DFT results

crystal & space group & system & theory & computed band gap [eV] \\
\hline
W2Ru3Ni & P1 & - & vdW-DF2 & 0.00 \\
tetragonal TiNb₃Ni₄ intermetallic & I4mm & - & PBEsol & 0.00 \\
monoclinic potassium ruthenium lead oxide (KRuPb₂O₆) & P2₁/c & - & HSE06 & 0.00 \\
HgSnBi₂ intermetallic & - & (112̄0)-oriented film, thickness ≈ 9 Å, indexed as {110} in the underlying cubic cell & PBEsol & 0.00 \\
La2Ni2Sn & P4/mbm & (100) surface, 3.7 Å film & HSE12 & 0.00 \\
low-temperature orthorhombic NaCN & Pmmn & (001) surface, 14.6 Å film & HISS & 6.96 \\
tetragonal In₄AlPAs₄ (100) surface & I4̄m2 & 4.2 Å slab & PBEsol & 1.53 \\
tetragonal lanthanum scandium aluminum oxide (LaScAl₂O₆) & P4/mmm & - & PBEsol & 1.99 \\
CaV2O5 & Cmcm & - & r2SCAN & 1.23 \\
tetragonal Zr₂SiGeO₈ & I4̄m2 & - & GW (G0W0@r2SCAN) & 6.92 \\
orthorhombic Fe₂Ni₃Al₃ intermetallic & Amm2 & - & HSE06 & 0.00 \\
orthorhombic La₂PtPd₂ intermetallic & Immm & (100) face, 12.4 Å slab & LDA & 0.00 \\